{"compound": "Pt9 Y1 Zr2", "space_group": "P4/mmm", "system": "V_Pt× center (site 3 of 4), 24-atom simulation cell", "method": "DFT (r2SCAN)", "mean outward NN displacement Δr around the defect [Å]": -0.025, "displacement d_max of the most displaced host atom [Å]": 0.045}
{"compound": "LaAl3O6", "space_group": "C2/c", "system": "Y substituting for La, 1 in 4", "method": "hybrid DFT (HSE06)", "calculated widest band gap in the vicinity of the Fermi level [eV]": 5.768, "calculated ε(lowest unoccupied) − ε(highest occupied) [eV]": 5.768}
{"compound": "InGa3Se4", "space_group": "Pm-3m", "method": "MACE-MPA-0 (machine-learned potential)", "E_f [eV per atom]": -0.40}
{"compound": "Au1 Nb1 S3", "space_group": "P2_1/m", "system": "2D form, 2-layer-thick film", "method": "rVV10", "cleavage energy [J m-2]": 0.47}